{"formula": "Sc3ZrAu4", "sg": "#229", "xc": "revTPSS", "volume [Å³/atom]": 19}
{"formula": "SiPo2", "sg": "#14", "xc": "r²SCAN", "volume [Å³/atom]": 37}
{"formula": "ScMgAl2", "sg": "#156", "xc": "r2SCAN+rVV10", "volume [Å³/atom]": 19}
{"formula": "Ga2Si2O7", "sg": "#12", "xc": "r²SCAN", "volume [Å³/atom]": 10}
{"formula": "Sr3TlGa4Al3Ge16", "sg": "#218", "xc": "r²SCAN", "volume [Å³/atom]": 23}
{"formula": "xenon dichloride", "sg": "#139", "xc": "r²SCAN", "volume [Å³/atom]": 48}
{"formula": "W2Si3P6Se", "sg": "P3m1", "xc": "rev-vdW-DF2", "volume [Å³/atom]": 19}
{"formula": "Ti2TaSb", "sg": "Ama2", "xc": "r2SCAN+rVV10", "volume [Å³/atom]": 18}
{"formula": "Nb4C3N", "sg": "I4/mmm", "xc": "r²SCAN", "volume [Å³/atom]": 11}
{"formula": "Zn3Ru8Te19", "sg": "Pmn21", "xc": "r²SCAN", "volume [Å³/atom]": 24}
{"formula": "BiZnAlS4", "sg": "#126", "xc": "r2SCAN+rVV10", "volume [Å³/atom]": 21}
{"formula": "Zr6TiN6H2", "sg": "R3m", "xc": "r²SCAN", "volume [Å³/atom]": 11}
{"formula": "SnGeSe2", "sg": "#160", "xc": "HSE06+D3", "volume [Å³/atom]": 25}
{"formula": "Ag2Hg5GeS8", "sg": "#8", "xc": "r2SCAN+rVV10", "volume [Å³/atom]": 24}
{"formula": "MgZr2H6", "sg": "#164", "xc": "r²SCAN", "volume [Å³/atom]": 9}
{"formula": "CsFeAlH6", "sg": "#12", "xc": "r2SCAN+rVV10", "volume [Å³/atom]": 14}
{"formula": "Sr3MnV2O8", "sg": "#4", "xc": "r2SCAN+U", "volume [Å³/atom]": 13}
{"formula": "LuMnGa", "sg": "#62", "xc": "r²SCAN", "volume [Å³/atom]": 19}
{"formula": "germanium diselenide", "sg": "#142", "xc": "HSE06+D3", "volume [Å³/atom]": 26}
{"formula": "La2ZnSb4", "sg": "#115", "xc": "GGA-PBEsol", "volume [Å³/atom]": 28}
{"formula": "Ba3SrHgMn2O9", "sg": "P321", "xc": "r2SCAN+U", "volume [Å³/atom]": 15}
{"formula": "HfRhIr2", "sg": "#123", "xc": "r²SCAN", "volume [Å³/atom]": 15}
{"formula": "LiCuAs2", "sg": "Pna21", "xc": "HSE", "volume [Å³/atom]": 18}
{"formula": "NaPb4LaSe6", "sg": "#141", "xc": "r²SCAN", "volume [Å³/atom]": 29}